DFT results

| compound | system | functional | remark | a_iso(⁹¹Zr) [MHz] |
|---|---|---|---|---|
| baddeleyite (zirconia) | hydrogen-scandium pair (H_i–Sc_Zr), charge -1, spin 1/2, about C1 symmetry, nucleus: Zr with 7 O at 2.09 to 2.26 Å, 3.35 Å from the atom with the most spin | HSE06 | hardly checked against measurements for such a metal; this charge is never the stable one; much of the isotropic part may be the PAW potential's error; the isotropic part is numerically unsure by about 3 MHz; the orbital term is left out, and may be large; the isotropic part lacks core polarization | 26.3 |
| baddeleyite-type hafnium oxide | zirconium-lutetium pair (Zr_Hf–Lu_Hf), charge 0, spin 1/2, about C1 symmetry, nucleus: Zr with 7 O at 2.01 to 2.27 Å, part of the defect, 3.8 Å from the atom with the most spin | r2SCAN on HSE06 geometries | the isotropic part is numerically unsure by about 3 MHz; the isotropic part lacks core polarization; in a test radical the isotropic part was over 25% off the all-electron value | 0.70 |